Calculated properties

BiAsSe2Te, 2D sheet, biaxially strained in plane by -1% by DFT (LDA) (remark: doubtful) => VBM depth below vacuum 6.03 eV
GeSe, 2D sheet, biaxially strained in plane by +3% by DFT-PBEsol => VBM depth below vacuum 5.03 eV
MoO3, 2D sheet, biaxially strained in plane by +2.4% by HSE06@PBE => VBM depth below vacuum 9.74 eV
WTe2, sheet by HSEsol => VBM depth below vacuum 5.11 eV
HfSTe, 2D sheet, biaxially strained in plane by +0.75% by DFT-PBEsol => VBM depth below vacuum 5.35 eV
HfS2, 2D sheet by DFT-PBE => VBM depth below vacuum 6.42 eV
GaSe, sheet by DFT-PBEsol => VBM depth below vacuum 5.88 eV
PdSeO3, 2D sheet, biaxially strained in plane by +3% by DFT-PBEsol => VBM depth below vacuum 5.49 eV
O3I, sheet by vdW-DF-C09 => VBM depth below vacuum 8.07 eV
GaS, sheet, +1% uniaxial strain in its plane, at right angles to a shortest lattice vector by DFT-PBE => VBM depth below vacuum 6.25 eV
SnSeTe, 2D sheet by DFT-r2SCAN (remark: doubtful) => VBM depth below vacuum 5.68 eV
InSbSe2Te, 2D sheet by PW91 (remark: doubtful) => VBM depth below vacuum 5.62 eV
NaSbBr4, sheet by DFT-HSE06 => VBM depth below vacuum 7.23 eV
Ga3TeS2, 2D sheet by DFT-PBE => VBM depth below vacuum 5.67 eV
WSSe, 2D sheet by DFT-HSE06 (remark: doubtful) => VBM depth below vacuum 5.60 eV
InSe, 2D sheet, biaxially strained in plane by +1.5% by DFT-PBEsol => VBM depth below vacuum 5.92 eV
GeS2, 2D sheet, +3% in-plane uniaxial strain perpendicular to the shortest lattice vector, other dimensions fixed by WC => VBM depth below vacuum 5.57 eV
GeI2, 2D sheet by DFT-PBEsol => VBM depth below vacuum 5.77 eV
CdTeMoO6, 2D sheet, +3% in-plane uniaxial strain perpendicular to the shortest lattice vector, other dimensions fixed by PBE0@PBE => VBM depth below vacuum 9.34 eV
Ge2MoCrTe6, 2D sheet, uniaxially strained in-plane by +0.5%, normal to a shortest lattice vector by PW91 => VBM depth below vacuum 5.13 eV
GeSb2S4, 2D sheet by DFT (LDA) (remark: doubtful) => VBM depth below vacuum 6.21 eV
WMoSe4, 2D sheet by rSCAN => VBM depth below vacuum 5.44 eV
PbO, 2D sheet, in the SnO lattice by DFT-PBE => VBM depth below vacuum 4.40 eV
Zn2PBr, 2D sheet by DFT-PBEsol (remark: doubtful) => VBM depth below vacuum 4.29 eV
Sn2SSe3, sheet by HSE06@PBE (remark: doubtful) => VBM depth below vacuum 6.57 eV
TiSSe, 2D sheet, in the MoSSe lattice by PW91 (remark: doubtful) => VBM depth below vacuum 5.76 eV
AlN, sheet by DFT-PBE => VBM depth below vacuum 5.32 eV
W2MoS4Se2, sheet, +1% biaxial strain in its plane by RPBE (remark: doubtful) => VBM depth below vacuum 5.77 eV
SnGeSeTe, sheet, -1.6% uniaxial strain in its plane, at right angles to a shortest lattice vector by rSCAN (remark: doubtful) => VBM depth below vacuum 4.00 eV
ScTeCl, 2D sheet by DFT-r2SCAN => VBM depth below vacuum 7.26 eV
Bi3ScSe3Te3, 2D sheet by DFT-HSE06 (remark: doubtful) => VBM depth below vacuum 6.16 eV
GeS, 2D sheet, in the GeSe lattice by DFT-HSE06 => VBM depth below vacuum 5.41 eV